Simulation summary

With HISS, we obtain for InPdSr in P-62m, no. 189 (remark: doubtful) an average DOS within approximately ±0.2 eV of the Fermi level of 0.424 states/eV per atom.